Ir(CH2CCH2)(CO)3 adsorbed on Ir(111) was studied in rev-vdW-DF2 (remark: some starts fell apart, so it may be short-lived), where its Bader charge on the adsorbate (net) equals -0.41 e, its work function change upon adsorption at one adsorbate per 1.61 nm² equals 0.00 eV and its ω_max of the adsorbate (harmonic) equals 3018 cm-1.
adsorbed CHF3 on a bare β-Ga2O3 (010) surface (coverage 0.73 × 10¹⁴ cm⁻², molecular state) was studied in r²SCAN+rVV10 (remark: the surface is metastable, as it has a lower form), where its Bader charge on the adsorbate (net, positive for electron loss) equals 0.00 e and its ΔE_vac on adsorption equals -0.29 eV.
tricarbonyl(1,3-cyclohexadiene)ruthenium adsorbed on bare TiN(100) (coverage 0.86 × 10¹⁴ cm⁻², molecular state) was studied in r²SCAN+rVV10, where its Bader charge on the adsorbate (net, positive for electron loss) equals -1.12 e and its work function shift upon adsorption equals 0.28 eV.
Within rev-vdW-DF2, CHCHC(O)CHCC adsorbed on the Rh(211) surface is found to have a Bader charge on the adsorbate (net) of -1.05 e, a work function change upon adsorption at one adsorbate per 1.07 nm² of -0.29 eV and an ω_max of the adsorbate (harmonic) of 3034 cm-1.